First-principles data

compound & symmetry & method & volume [Å³ per atom] \\
\hline
Ho$_2$Fe$_{17}$C$_3$ & R$\bar{3}$m & r2SCAN meta-GGA & 12.4 \\